Q: What does RPBE give for Bi diffusion along the Σ11 [1-10] symmetric tilt boundary with a (113) boundary plane in fcc Cu (remark: the same calculation in r2SCAN missed its lab check)?
A: The segregation energy referenced to the solute's lowest-energy site in bulk Cu (negative values favor segregation) is -0.50 eV.